Simulation summary

When the Si-C bond-breaking step in the aqueous etch of Si(OH)F2-CH3 (low-k organosilicate glass cluster model) by two HF (microsolvated by 3 additional H2O, c(preassociated etchant) = 1 mol/L, associative path) is calculated with ωB97M-V/SMD//B3LYP-D4 (remark: this method missed its lab check), the electronic energy ΔE of the prereaction complex referenced to the free reactants is -23.2 kJ/mol, the electronic energy of the intermediate adduct with respect to the isolated reactants is -30.4 kJ/mol, the electronic energy of TS2 (Si–C bond cleavage and 3 H transfers) relative to separated reactants is 68.5 kJ/mol and the electronic energy of the product complex relative to the isolated reactants is -150.1 kJ/mol. We ran RPBE//rev-vdW-DF2 on the reaction ZrF4* → ZrF3* + F* on Al-terminated D023-ZrAl3(110) and found that its activation energy from the adsorbed reactant is 0.83 eV and its transition-state energy referenced to the vapour-phase reactant is -0.23 eV. When a vacuum-separated HfO2 (111) slab containing 6 cation layers and constructed from the monoclinic structure (space group P21/c) (clean surfaces, 2 La substituting for Hf and 1 O vacancy per 49 Å² cell, dopants in the subsurface (second) cation layer) is calculated with PBEsol on r2SCAN+rVV10 geometries (remark: the same calculation in r2SCAN+rVV10 missed its lab check), the E_seg vs. slab center (negative favors segregation) is -0.677 eV per La. We ran r²SCAN on an H atom (neighbours In at 1.74 Å (which has 3 O), In at 2.30 Å (4 O); nearest O at 2.74 and 2.82 Å) at an O vacancy holding one H (charge -1; as H on metal; the missing O was bonded to 3 In; nearest metals In at 1.8 Å, In at 2.1 Å, In at 2.7 Å, In at 3.5 Å and In at 3.6 Å) in amorphous In-Zn oxide (In:Zn = 2:1) (remark: such values missed their lab check, which had only other elements; a learned potential made the glass; it may ionize in a larger cell; metals trap two of the electrons, and in HSE06 such forms are almost never as stable as charge +1) and found that its nuclear quadrupole coupling constant C_Q of ²H is 0.067 MHz and its η (EFG) is 0.08. When vacancy-mediated Ta diffusion in MoP (P-6m2) (substitutional on the Mo site, paired with V_Mo) is calculated with r²SCAN (remark: a structure wasn't relaxed in its final electronic state), the Bader charge on Ta in the most stable configuration is 1.42 e, the m_Ta, lowest-energy state is 0 μ_B, the relaxation volume Ω_rel of the lowest-energy state is 0.1 Å³ and the shortest Ta–P interatomic distance in the most stable configuration is 2.43 Å. We ran RPBE at r2SCAN's lattice on Ge on La's site next to interstitial H in hexagonal La2O3 (P-3m1) (charge +2, C1 symmetry, local vibrational mode: the 2nd highest of 3 found about its light atoms, a bend or wag of H across its bond to O) and found that its vibrational frequency in the harmonic approximation is 872 cm^-1. We ran r²SCAN on Si_C near the 4H-SiC(1-100)/SiO2 interface (1.9 Å into the 4H-SiC from interface 1, at a site bonded to 4 Si, Fermi level at the VBM of 4H-SiC, against Si and graphite) (remark: one site in one model; not checked against measurements) and found that its defect formation energy in charge state +1 is 4.11 eV and its defect formation energy in charge state 0 is 4.11 eV. We ran r²SCAN on an extra Co atom in amorphous Al3O3N (charge 0, mean over cells) (remark: a learned potential made the glass; charge or spin leaves the guest in some cells; an electronic state is unsure) and found that its Bader charge of Co at the transition state of migration is 0.29 e, its total magnetization at the diffusion saddle point is 2 μ_B, its nearest-neighbor distance of Co at the transition state of migration is 1.96 Å and its E_strain of the glass (transition state of migration) is 1.88 eV. When (CH3)2NNH2* → CH3N(CH2)NH2* + H* on EtCp-precovered Rh(111) (1.9 EtCp/nm²) (supercell area of 1.57 nm²) is calculated with r2SCAN+rVV10//rev-vdW-DF2 (remark: the same calculation in rev-vdW-DF2 missed its lab check on clean surfaces' barriers; the slab's lower magnetic state isn't used), the activation energy from the adsorbed reactant is 0.73 eV. When SiH4_ads + F_ads → SiH3_ads + HF_ads on the Si-terminated C54-TiSi2(111) surface pre-covered by 15.4 fluorine atoms per square nanometre (supercell area of 1.36 nm²) is calculated with rev-vdW-DF2 (remark: this method missed its lab check on clean surfaces' barriers; the surface itself rearranges; the layer rearranges into a lower form than its reference; the layer has a lower arrangement that the search missed; may include a further rebuilding of the surface; the products may have a lower form, or attract; a lower path may have been missed), the reverse activation energy relative to the separately adsorbed products is 0.00 eV. When a Si atom (in C4H12N2Si; bonded to 2 N, and to O and Ir of the surface) of reacted SiH2(NMe2)2 (split into C4H12N2Si (on Ir and O), H (on O) and H (on Ir)) on Ir(111) surface with a 1/4 ML (2×2) oxygen overlayer in fcc hollow sites (coverage = 0.98/nm2) is calculated with r2SCAN ΔSCF on r2SCAN+rVV10 geometries (remark: its lab check passed, but had no case like this; other products may be lower), the Si 2p3/2 core-level binding energy (CLBE, Fermi-level reference, aligned to one measured peak) is 100.80 eV. When gaseous SiI (name: iodosilylidyne radical) is calculated with binary-encounter-Bethe (BEB) theory on G0W0 levels//ωB97X-D3(BJ) (remark: not checked against measurements), the electron ionization (EI) cross-section peak energy is 49 eV.